First-principles data

At the r2SCAN-L level, a (0001) slab of Pd₃Zn₂Al₂ [R-3m] (13.6 Å film) shows an electronic DOS in a window of about ±0.2 eV centered on the Fermi energy of 0.348 states/eV per atom. At the PBEsol level, a neutral Pt-on-Ga antisite in CaScPt2Ga2 [P-3m1] (36-atom cell) shows an electronic DOS in a window of about ±0.4 eV centered on the Fermi energy of 0.581 states/eV per atom. According to PBEsol, a (110) slab of PuIn [P4/mmm] (8.8 Å film) has a magnetic moment per atom of 2.9 μB/atom. According to r2SCAN, BaSn₃O₄ [P-62c] has a ΔHf of -1.9 eV/atom. According to r2SCAN, a (0001) slab of Ir₃Rh [P6₃/mmc] (4.4 Å film) has an electronic DOS in a window of about ±0.2 eV centered on the Fermi energy of 1.411 states/eV per atom. At the HSE06 level, neutral Te on the W site in Ti₂WMoTe₈ [P-6m2] (48-atom cell) shows an electronic DOS in a window of about ±0.4 eV centered on the Fermi energy of 0.249 states/eV per atom. At the r2SCAN level, a Ge-for-Ni substitution in L10 NiFe [P4/mmm] (25% Ge) shows an a-axis lattice constant of 2.500 Å, a c of 3.702 Å, a mean dopant-site bond length (CN = 12) of 2.540 Å and a lattice volume change on a per-atom basis of 3.675 %. At the HISS level, a Sn-for-Si substitution in MgRuRhSi [F-43m] (1 in 8) shows an electronic DOS in a window of about ±0.4 eV centered on the Fermi energy of 0.203 states/eV per atom. According to r2SCAN, a (11-20) slab of KO₃Br [R3m] (5.9 Å film) has a theoretical electronic band gap of 4.9 eV. At the HISS level, a (10-11) slab of PtAg₂ [P-3m1] (11.4 Å film) shows a theoretical electronic band gap of 0.0 eV. According to HSE06, a Cu-for-Hg substitution in CdHgS₂ [Pna2₁] (1 in 8) has a theoretical largest energy gap near the Fermi level of 1.199 eV and a theoretical ε(lowest unoccupied) − ε(highest occupied) of 0.000 eV. At the HSE06 level, a Ni-for-Ru substitution (8-fold site) in NbRu₂RhAl₂ [P4mm] (1 in 8) shows an electronic DOS in a window of about ±0.4 eV centered on the Fermi energy of 0.319 states/eV per atom. At the HSE06 level, the (101) surface of AgSn4 [P4/nbm] (8.8 Å film) shows a theoretical electronic band gap of 0.0 eV. At the HSE06 level, a Sb-for-Sn substitution in Zr₃Ti₃Sn₂Si [P-62m] (16.7% Sb) shows an electronic DOS in a window of about ±0.4 eV centered on the Fermi energy of 0.330 states/eV per atom. At the MACE-MPA-0 (machine-learned potential) level, a neutral missing Ga atom in MnRh₂Ga₄ [P4/mmm] (28-atom cell, from the pure elements) shows a defect formation enthalpy ΔHf of 1.9 eV. At the HSEsol level, the (11-20) surface of Mo3RuCo2Si3 [P3m1] (5.9 Å film) shows an electronic DOS in a window of about ±0.2 eV centered on the Fermi energy of 0.423 states/eV per atom.